Calculated properties

* Ca-La-Pd-Ag compound CaLaPdAg in #38: PBEsol+SOC (remark: doubtful: it includes the strain energy of another functional's geometry) formation energy from the elements -0.50 eV per atom
* WMoPt4 in P4/mmm: TPSS formation energy from the elements -0.31 eV per atom
* scandium selenide Sc2Se3 in #71: DFT-r2SCAN formation energy from the elements -1.96 eV per atom
* Ta-W-Ru compound TaWRu3 in #63: DFT-HSE06 formation energy from the elements -0.16 eV per atom
* ScTaB4 in P6/mmm: WC (remark: doubtful: it includes the strain energy of another functional's geometry) formation energy from the elements -0.98 eV per atom
* AgAuCuNbTe4 in #16: PET-MAD-S 1.6 (machine-learned potential) formation energy from the elements -0.34 eV per atom
* ZrGeO4 in I-4m2: DFT-PBEsol formation energy from the elements -2.50 eV per atom
* BaZnSi2N4 in I-4: DFT-PBEsol formation energy from the elements -0.81 eV per atom